Q: What does r2SCAN give for CrMnP (space group P-62m, No. 189)?
A: The unscreened plasma energy of free electrons is 2.08 eV, the least unscreened plasma energy over polarisations is 1.81 eV, the lowest plasmon is 19.75 eV, the sunlight absorbed by an opaque piece is 50 %, the daylight through a 10 nm film is 29 % and the width of hyperbolic range is 0.00 eV.

Task: estimate the r2SCAN+SOC result for RbTl2Al3F12 (space group R-3m).
Answer: r2SCAN gap with the coupling 5.82 eV

Q: What does r2SCAN+rVV10 give for TaO2Cl (tantalum dioxychloride) (space group Cmcm, No. 63)?
A: The electron effective mass is 0.51 electron masses.

Q: What does r2SCAN+rVV10 give for LaRhBi2 (space group I4/mmm, No. 139)?
A: The magnetisation is 0.058 T and the spin polarisation at Fermi level is 12 %.

Q: What does r2SCAN give for Ca3Ni8Ga (space group R3m, No. 160)?
A: The bulk modulus is 113 GPa.

Q: What does r2SCAN+rVV10 give for beta-tin monoselenide?
A: The mean Bader basin volume (Sn) is 23.4 Å³ and the mean Bader basin volume (Se) is 29.5 Å³.

Task: estimate the r2SCAN result for ScPdSn4 (space group I4/mcm, No. 140).
Answer: states at the Fermi level 0.39 per eV per atom

Q: What does r2SCAN give for Sc2IrGa (space group P4/mmm, No. 123)?
A: The calculated band gap with spin-orbit coupling is 0.00 eV.